Calculated properties

## monoclinic AuBiCl4 (C2/m, monoclinic)
PET-OMat-S+D3(BJ) (machine-learned potential) results
volume: 29.2 Å³ per atom